Calculated properties

crystal  space group  theory  density of states N(E) averaged over approximately EF ± 0.2 eV [states/eV per atom]
Ta2V3  Fmmm  r²SCAN+SOC  1.326